GGA-PBEsol predicts that CsRb₃H₄Se₄ (P1) (-1% [100] uniaxial strain) has a calculated direct gap Eg,dir of 2.527 eV.

r2SCAN+rVV10 predicts that Cd₆STe₅ (C222) has a calculated direct gap Eg,dir of 1.105 eV.

WC predicts that Mg₅CdO₆ (P4/mmm) has a calculated direct gap Eg,dir of 2.946 eV.

GW (G₀W₀@HSE06) gives InGaAl₂N₄ (C2/m) (pressure: 2.5 GPa) a calculated direct gap Eg,dir of 3.846 eV.

GW (G₀W₀@r2SCAN) predicts that Sb₄Se₄BrCl₃ (P3m1) (-2.4% [1-100] uniaxial strain) has a calculated direct gap Eg,dir of 1.638 eV.

GLLB-SC gives MoN₂ (P6₃/mmc) (+2.4% [1-100] uniaxial strain) a calculated direct gap Eg,dir of 1.575 eV.

evGW@r2SCAN gives Te₂Se (R3m) ((0001)-plane biaxial strain: +2.4%) a calculated direct gap Eg,dir of 0.809 eV.

GGA-PBEsol predicts that Rb3Sc2AlSb3H3 (R3) has a calculated direct gap Eg,dir of 1.554 eV.